r²SCAN+rVV10 predicts that a free-standing (-101) film of 8 cation layers cut from monoclinic (P21/c) HfO2 (with 3 × (O replaced by NH) on each face per 35 Å² cell) (remark: not checked against measurements) has a deviation of the cation interplanar spacing d_1,2 from its bulk value (planes indexed from the surface, averaged over the two film surfaces) of -20.8 %, a deviation of the cation interplanar spacing d_2,3 from its bulk value (planes indexed from the surface, averaged over the two film surfaces) of 2.2 %, a deviation of the cation interplanar spacing d_3,4 from its bulk value (planes indexed from the surface, averaged over the two film surfaces) of 1.7 % and a deviation of the cation interplanar spacing d_4,5 from its bulk value (planes indexed from the surface, averaged over the two film surfaces) of 0.9 %. r²SCAN+rVV10 predicts that a shorted capacitor of polar (Pca21) Hf0.5Zr0.5O2 (001) between Si-ended CoSi2(001) electrodes (8 cation planes thick, ordered alloy, fluorite-type CoSi2 strained to fit the film, abrupt single-domain model, polarization counted from cubic fluorite) (remark: the same calculation in HSE06 missed its lab check; the electrode is strained by up to 5.1%) has an electron barrier Φe at the interface with negative bound polarization charge of 1.57 eV, a conduction-band offset from the electrode Fermi level (P toward the interface) of 1.47 eV, a hole injection barrier at the electrode from which the polarization points away of 3.01 eV and a hole Schottky barrier height with polarization pointing toward the interface of 3.11 eV. r2SCAN meta-GGA gives the Si_Ga-V_N complex in GaN (gallium(III) nitride) (total magnetic moment 1 μB for q = +3 and 0 μB for q = +2, metastable configuration at q = +3) (remark: one charge is never the lowest (negative U); the pair isn't bound at some charges; one charge would lose its carrier to a band; from an extrapolated curve; such values missed their lab check) a Franck–Condon relaxation energy in charge state +3 after a vertical transition from charge state +2 of 0.68 eV and a Huang–Rhys factor on the q = +3 potential energy surface, starting from the q = +2 structure of 25. HISS predicts that an interstitial O₂ molecule in a-GaZnO with Ga:Zn = 1:5 (relative to gas-phase O₂ with the Fermi level at the bottom of the conduction band, in the configuration beside a void that for defect charge 0 is triplet O₂, one oxygen atom bonded to zinc at 2.49 Å and the other to no metal) (remark: a learned potential made the glass; not checked against measurements, and a related check on crystals missed; without dispersion; one site in one model) has an E_f (q = 0) of 0.42 eV, an E_f (q = -1) of -0.59 eV and an E_f (q = -2) of -1.55 eV. HSE06 on r²SCAN geometries (VASP) gives S on Ge's site at the I3 (T2) stacking fault on (0001) in Ge (germanium) [#194] (0 charge state, referenced to the corresponding site in the bulk) (remark: not checked against measurements; a lower structure may be missing) a site energy ΔE in a hexagonal (ABA) stacking environment, 1.2 Å from the central plane of the planar defect of -0.110 eV and a relative energy of the site with local cubic stacking at a distance of 2.1 Å from the middle of the fault of 0.038 eV. HSE06 hybrid DFT gives Sn_Ga near the a-Al₂O₃/a-InGaZnO₄ interface (0.6 Å into the a-InGaZnO₄ from interface 1) (remark: one site in one model; shallow levels aren't counted) a lowest-formation-energy charge state across the whole amorphous InGaZnO₄ band gap of 1 e. LC-ωPBE-D3(BJ)/SMD//B3LYP-D4 gives the aqueous cleavage of the In-O bond of In(OH)2(H2O)-OZn(OH)(H2O)2 (a cluster model of an oxide of In, Ga, Zn or Sn, such as IGZO or ITO) by HCl (route starting with metal binding of the new group, in 1 M pre-associated etchant with 3 extra explicit solvent waters) (remark: this method missed its lab check; includes the metal's uptake of water; the metal may hold too few waters; forms with a further bridge, which can be much lower, were left out) a free energy of the product complex with respect to the isolated reactants at 25 °C of -56.7 kJ mol⁻¹. r²SCAN+rVV10//rev-vdW-DF2 gives the reaction Mo((CH3)3CN)* + O* → Mo(CH3C(CH2)(CH3)N)* + OH* on Mo(110) (remark: this method puts whole depositions too far uphill; a bond is so stretched that an adsorbate may be little more than its pieces; a ligand is bound by another atom than usual) a reaction energy at infinite separation of the adsorbed species of 0.90 eV.